Calculated properties

According to HSE06 on r2SCAN geometries, an interstitial Ru solute atom in organically modified silicate glass (SiCOH) with two methyl groups to every three Si (q = 0, mean over supercells) (remark: not checked against measurements; the glass is a bond-switching model; a saddle is unconfirmed; a lower path may be missing; an electronic state is unsure) has a barrier to migrate 10 Å from its lowest site of 3.46 eV.
According to DD-PBE0 on r2SCAN geometries, an additional barium atom in the amorphous Si₃N₄ matrix (q = 0, mean over supercells) (remark: not checked against measurements; a learned potential made the glass; the guest binds to a flaw of the glass in some cells; a lower path may be missing) has a barrier to migrate 10 Å from its lowest site of 7.92 eV.
According to DD-PBE0 on r2SCAN geometries, an extra Sc atom in hydrogenated amorphous silicon carbonitride (SiCN:H) with 39% H (charge +1, mean over cells) (remark: not checked against measurements; the glass is a bond-switching model; an electronic state is unsure) has a barrier to migrate 10 Å from its lowest site of 4.05 eV.
At the DD-PBE0 on r2SCAN geometries level, interstitial Ca in a-SiN:H with 20 at.% H (q = 0, mean over supercells) (remark: not checked against measurements; the glass is a bond-switching model; the guest binds to a flaw of the glass in some cells; a lower path may be missing) shows a barrier to migrate 10 Å from its lowest site of 2.51 eV.
At the PBEsol on r2SCAN geometries level, an extra Mo atom in organosilicate glass (SiCOH) with one methyl group to three Si (q = +1, mean over supercells) (remark: not checked against measurements; the glass is a bond-switching model) shows a barrier to migrate 10 Å from its lowest site of 0.74 eV.
At the r2SCAN+rVV10 on r2SCAN geometries level, an extra Ru atom in amorphous SiOCN with 11% H (charge 0, mean over cells) (remark: not checked against measurements; the glass is a bond-switching model; an electronic state is unsure; a lower path may be missing) shows a barrier to migrate 10 Å from its lowest site of 2.87 eV.
According to PBEsol on r2SCAN geometries, Ga dissolved interstitially in a-Si:H with 10% H (q = +1, mean over supercells) (remark: not checked against measurements; a learned potential made the glass; a saddle is unconfirmed; may be too low, as a lower state was found) has a barrier to migrate 10 Å from its lowest site of 1.82 eV.
At the PBEsol on r2SCAN geometries level, a single Na impurity in carbon-doped silicon oxide (SiCOH) with 25% CH₂ bridging (q = +1, mean over supercells) (remark: not checked against measurements; the glass is a bond-switching model) shows a barrier to migrate 10 Å from its lowest site of 0.69 eV.
According to HSE06 on r2SCAN geometries, an interstitial Ru atom in hydrogenated amorphous carbon (a-C:H) containing 36 at.% H (q = 0, mean over supercells) (remark: not checked against measurements; the glass is a bond-switching model; a saddle is unconfirmed) has a barrier to migrate 10 Å from its lowest site of 3.71 eV.
At the r2SCAN+rVV10 on r2SCAN geometries level, an additional thallium atom in the amorphous SiO₂ matrix (q = +1, mean over supercells) (remark: the same calculation in r2SCAN missed its lab check; a learned potential made the glass) shows a barrier to migrate 10 Å from its lowest site of 0.96 eV.
At the r²SCAN level, an extra Mg atom in amorphous MgSiO3 (charge +2, mean over cells) (remark: not checked against measurements; a learned potential made the glass) shows a barrier to migrate 10 Å from its lowest site of 2.31 eV.
According to PBEsol on r2SCAN geometries, an extra Rh atom in amorphous InGaZnO4 (charge +2, mean over cells) (remark: not checked against measurements; a learned potential made the glass; charge or spin leaves the guest in some cells; a lower path may be missing) has a barrier to migrate 10 Å from its lowest site of 3.22 eV.
According to r2SCAN+rVV10 on r2SCAN geometries, an additional aluminum atom in the amorphous TiSi₂O₆ matrix (q = +3, mean over supercells) (remark: not checked against measurements; a learned potential made the glass) has a barrier to migrate 10 Å from its lowest site of 3.11 eV.
According to HSE06 on r2SCAN geometries, an additional ruthenium atom in the amorphous HfAl₂O₅ matrix (q = +2, mean over supercells) (remark: not checked against measurements; a learned potential made the glass; an electronic state is unsure) has a barrier to migrate 10 Å from its lowest site of 3.41 eV.
At the r²SCAN level, an additional aluminum atom in the amorphous HfO₂ matrix (q = +3, mean over supercells) (remark: not checked against measurements; a learned potential made the glass; may be too low, as a lower state was found; a lower path may be missing) shows a barrier to migrate 10 Å from its lowest site of 3.75 eV.
At the r2SCAN+rVV10 on r2SCAN geometries level, an additional copper atom in the amorphous Hf₂Si₂O₅N₂ matrix (q = +1, mean over supercells) (remark: not checked against measurements; a learned potential made the glass) shows a barrier to migrate 10 Å from its lowest site of 1.63 eV.
At the r²SCAN level, an extra Co atom in amorphous TiO2 (charge +3, mean over cells) (remark: not checked against measurements; a learned potential made the glass; an electronic state is unsure) shows a barrier to migrate 10 Å from its lowest site of 2.09 eV.
According to r2SCAN+rVV10 on r2SCAN geometries, an additional scandium atom in the amorphous SiO₂ matrix (q = +1, mean over supercells) (remark: the same calculation in r2SCAN missed its lab check; a learned potential made the glass; an electronic state is unsure; a lower path may be missing) has a barrier to migrate 10 Å from its lowest site of 3.00 eV.
According to r2SCAN+rVV10 on r2SCAN geometries, interstitial Al in a-SiN:H with 20 at.% H (q = +1, mean over supercells) (remark: not checked against measurements; the glass is a bond-switching model; may be too low, as a lower state was found; a lower path may be missing; the guest binds to a flaw of the glass in some cells) has a barrier to migrate 10 Å from its lowest site of 3.77 eV.
At the r2SCAN+rVV10 on r2SCAN geometries level, an extra Cu atom in porous organosilicate glass (SiCOH) with two methyl groups to three Si (q = 0, mean over supercells) (remark: not checked against measurements; the glass is a bond-switching model) shows a barrier to migrate 10 Å from its lowest site of 0.26 eV.
According to HSE06 on r2SCAN geometries, an extra Zn atom in densified amorphous SiO2 (charge 0, mean over cells) (remark: not checked against measurements; the glass is a bond-switching model) has a barrier to migrate 10 Å from its lowest site of 1.78 eV.
According to DD-PBE0 on r2SCAN geometries, an extra Cu atom in amorphous TeO2 (charge 0, mean over cells) (remark: not checked against measurements; a learned potential made the glass; charge or spin leaves the guest in some cells) has a barrier to migrate 10 Å from its lowest site of 1.21 eV.
At the PBEsol on r2SCAN geometries level, an extra Li atom in amorphous SiO2 of ordinary density, built by bond switching (charge +1, mean over cells) (remark: not checked against measurements; the glass is a bond-switching model) shows a barrier to migrate 10 Å from its lowest site of 0.60 eV.
At the r²SCAN level, tin interstitial in hydrogenated SiCN glass, 39 at.% hydrogen (q = 0, mean over supercells) (remark: not checked against measurements; the glass is a bond-switching model; a lower path may be missing; an electronic state is unsure) shows a barrier to migrate 10 Å from its lowest site of 2.68 eV.